MoW3Rh8 (Cm) was studied in BEEF-vdW (remark: doubtful: it includes the strain energy of another functional's geometry), where its energy of mixing from MoRh2 and WRh2 in the Cmcm structure equals -0.088 meV/atom.